First-principles data

Within r²SCAN+rVV10 on rescaled r²SCAN geometries, F trapped at a vacancy of Ti in RuTi (space group Pm-3m) (F next to 1 Ru and 4 Ti, one Ru atom moved from its own site to a site of Ti) (remark: not checked against measurements) is found to have a binding energy E_b between the vacancy and the F interstitial (zero-point vibrations omitted, positive if binding is favourable) of 2.37 eV and a F–vacancy binding energy (relative to interstitial F, positive for attraction, with r2SCAN ZPE correction) of 2.37 eV.

The V_Co–F complex in cobalt disilicide (CoSi2) (space group Fm-3m, no. 225) (F at a site neighboring 2 Si) was studied in r²SCAN+rVV10 on rescaled r²SCAN geometries (remark: not checked against measurements), where its binding energy E_b between the vacancy and the F interstitial (zero-point vibrations omitted, positive if binding is favourable) equals 1.23 eV and its F–vacancy binding energy (relative to interstitial F, positive for attraction, with r2SCAN ZPE correction) equals 1.23 eV.